DFT results

Within TM, Rb2Li2SnO4 (C2/m) is found to have a calculated minimum direct band gap of 3.072 eV. Within HSE06, BiInO3 (Pna21) (+1% biaxial strain in the (010) plane) is found to have a calculated minimum direct band gap of 4.382 eV.